DFT results

At the r2SCAN+U level, Li₂CaMoF₈ in I-4 shows a magnetisation of 0.18 T. At the r2SCAN+U level, NiAlIrO₆ in P-31c shows an electrons per atom (filled shells, O 2p) of 4.9 and a band centre from the Fermi level (filled shells, O 2p) of -3.55 eV.